Computed values

GaAl3AsSb3 [Amm2], at 1 GPa by HSE06 hybrid DFT → lowest optical phonon at the zone centre (negative if imaginary) 50.87 cm⁻¹
CdPSeS2 [C2/m] by PET-OMat-S+D3(BJ) (machine-learned potential) → lowest optical phonon at the zone centre (negative if imaginary) 15.19 cm⁻¹